Simulation summary

La2PtAl6Si4 in R-3m, Sn substituting for Si (site 1 of 2), 1 in 16 | DFT-PBEsol | near-Fermi-level density of states (DOS, window half-width ≈ 0.4 eV) 0.300 states/eV per atom
SrNi₂Zn₃ in P6/mmm, Pd substituting for Ni, 1-in-12 replacement | DFT (LDA) | near-Fermi-level density of states (DOS, window half-width ≈ 0.4 eV) 0.501 states/eV per atom
Ti₅Sn₃ in P6₃/mcm, Cd substituting for Sn, 1-in-12 replacement | DFT (LDA) | near-Fermi-level density of states (DOS, window half-width ≈ 0.4 eV) 0.985 states/eV per atom
MgZr₂Ti in P4/mmm, neutral H interstitial, supercell of 36 atoms | DFT-PBEsol | near-Fermi-level density of states (DOS, window half-width ≈ 0.4 eV) 0.885 states/eV per atom
Zr₃TaN₄ in R-3m | SG4 | near-Fermi-level density of states (DOS, window half-width ≈ 0.4 eV) 0.351 states/eV per atom
TaWS3Se in P1, Bi substituting for Se (next to 2 Ta and 1 W), 1 in 4 | DFT-r2SCAN | near-Fermi-level density of states (DOS, window half-width ≈ 0.4 eV) 0.358 states/eV per atom
WAl₅ in C2/c | DFT-PBEsol | near-Fermi-level density of states (DOS, window half-width ≈ 0.4 eV) 0.265 states/eV per atom
LaScC in Pmmn | r2SCAN+SOC | near-Fermi-level density of states (DOS, window half-width ≈ 0.4 eV) 0.813 states/eV per atom
Ta₃WSe₈, neutral Ta vacancy (site 1 of 3) in a sheet, supercell of 36 atoms | r2SCAN+SOC | near-Fermi-level density of states (DOS, window half-width ≈ 0.4 eV) 0.446 states/eV per atom
Y₂Co₂Zn in P4/mbm, Cd substituting for Zn, 1-in-6 replacement | DFT-r2SCAN (remark: doubtful: the cells may be in different spin or electronic states, so their differences needn't come from the stated change) | near-Fermi-level density of states (DOS, window half-width ≈ 0.4 eV) 0.822 states/eV per atom
delta-AuSn in P6₃/mmc, Ru substituting for Au, 1-in-16 replacement | r2SCAN+rVV10 | near-Fermi-level density of states (DOS, window half-width ≈ 0.4 eV) 0.348 states/eV per atom
YZr₃N₄ in Pm-3m, Ta substituting for Zr, 1-in-12 replacement | BEEF-vdW | near-Fermi-level density of states (DOS, window half-width ≈ 0.4 eV) 0.320 states/eV per atom